Within GGA-PBEsol, B at the Σ13 (31-40)[0001] symmetric tilt grain boundary in hcp Ru (one solute atom per 0.83 nm²) (remark: the same calculation in r2SCAN missed its lab check) is found to have a minimum segregation energy over all sites, relative to an interstitial site in bulk Ru (negative if bound) of -1.96 eV.
Within GGA-PBEsol, B at the Ru(0001)/N-terminated WC-type TaN(0001) coincidence interface (1 solute per 1.01 nm², 16:13 surface unit cell match, twist angle 13.9°, TaN strain 2.2% and 2.2%) (remark: not checked against measurements; an idealized interface, with no sites tried inside the TaN) is found to have a minimum segregation energy over all sites, relative to an interstitial site in bulk Ru (negative if bound) of -0.64 eV.
O at the coincidence interface of Ru(0001) with bcc Ta(110) (one solute atom per 0.76 nm², matched at 6:5 surface cells, rotated by 19.5°, Ta strained by 0.2% and -1.8%) was studied in GGA-PBEsol (remark: not checked against measurements; an idealized interface, with no sites tried inside the Ta), where its minimum segregation energy over all sites, relative to an interstitial site in bulk Ru (negative if bound) equals -4.76 eV.
B at the coincidence interface of Ru(0001) with N-terminated TiN(111) (one solute atom per 1.01 nm², matched at 16:13 surface cells, rotated by 13.9°, TiN strained by 0.3% and 0.3%) was studied in r²SCAN (remark: not checked against measurements; an idealized interface, with no sites tried inside the TiN), where its minimum segregation energy over all sites, relative to an interstitial site in bulk Ru (negative if bound) equals -0.70 eV.
Within r2SCAN+rVV10, C impurity at the coincidence-matched Ru(0001)/bilayer-graphene heterointerface (most stable interstitial site, one solute atom per 0.82 nm², matched at 13:16 surface cells, rotated by 13.9°, graphene strained by -1% and -1%) (remark: not checked against measurements; an idealized interface, with no sites tried inside the graphene) is found to have a solute segregation energy, referenced to an interstitial site in bulk Ru (negative values favour segregation) of -0.26 eV.
Within r²SCAN, C segregated to the coincidence interface between Ru(0001) and N-terminated wurtzite AlN(000$\bar{1}$) (substituting on the most open Ru site, one solute atom per 0.76 nm², matched at 4:3 surface cells, rotated by 30°, AlN strained by 0.5% and 0.5%) (remark: not checked against measurements; an idealized interface, with no sites tried inside the AlN) is found to have a solute segregation energy, referenced to an interstitial site in bulk Ru (negative values favour segregation) of 0.03 eV.
Within r²SCAN, interfacial N at coincident Ru(0001)/3C-SiC(111) (Si-terminated) (1 solute per 0.76 nm², 4:3 surface unit cell match, twist angle 30°, SiC strain 1.4% and 1.4%) (remark: not checked against measurements; an idealized interface, with no sites tried inside the SiC) is found to have a minimum segregation energy over all sites, relative to an interstitial site in bulk Ru (negative if bound) of -1.92 eV.
Within GGA-PBEsol, hydrogen at the coincidence-lattice interface between Ru(0001) and the O-terminated (0001) face of α-quartz SiO$_2$ (1 solute per 0.82 nm², 13:4 surface unit cell match, twist angle 13.9°, SiO$_2$ strain -0.9% and -0.9%) (remark: not checked against measurements; an idealized interface, with no sites tried inside the SiO2) is found to have a minimum segregation energy over all sites, relative to an interstitial site in bulk Ru (negative if bound) of -0.68 eV.